NbSe2I2 (P-1, No. 2) | r2SCAN+rVV10 | net spin moment 0.00 μ_B/atom
Sr2HgMoO6 (C2/m) | r²SCAN | mean atomic volume 14.1 Å³/atom
RbScSn2O6 (C2/m, No. 12) | r2SCAN+rVV10 | elastic shear modulus 39.8 GPa | modulus of elasticity 103 GPa
Ni4Ge3P9 (R3) | r²SCAN | N(EF) 0.349 per eV per atom